{"compound": "loss of one N atom from adsorbed CH2N to the Mo(110) surface, leaving CH2* and N*", "method": "r2SCAN+rVV10//rev-vdW-DF2", "remark": "not checked against measurements", "reaction energy (each species adsorbed separately) [eV]": -0.74}
{"compound": "loss of one O atom from adsorbed CH2CO to the Ir(211) surface, leaving CH2C* and O*", "method": "r2SCAN+rVV10//rev-vdW-DF2", "remark": "not checked against measurements", "reaction energy (each species adsorbed separately) [eV]": -0.65}